First-principles data

Calculations on subsurface Cl_i in TaSi<sub>2</sub>(10-12) (Si termination) (1.0 Cl nm⁻², minimum-energy site for 2.15 Å ≤ depth ≤ 4.3 Å) with RPBE on rescaled rev-vdW-DF2 geometries (remark: the same calculation in rev-vdW-DF2 missed its lab check on pure metals; metastable, as a structure with a displaced host atom lies over 1 eV lower; reference state: a host atom moved far off its site) yield a relative energy vs. surface Cl of 8.19 eV.

Calculations on subsurface Cl_i in NbSi<sub>2</sub>(10-12) (Si termination) (1.0 Cl nm⁻², minimum-energy site for 2.15 Å ≤ depth ≤ 4.3 Å) with RPBE on rescaled rev-vdW-DF2 geometries (remark: the same calculation in rev-vdW-DF2 missed its lab check on pure metals; metastable, as a structure with a displaced host atom lies over 1 eV lower; reference state: a host atom moved far off its site) yield a relative energy vs. surface Cl of 7.45 eV.